Compound & Space group & Theory & Mean atomic volume [A^3/atom] \\
\hline
orthorhombic La3Rh2Pt & Cmcm & DFT-r2SCAN & 24.2 \\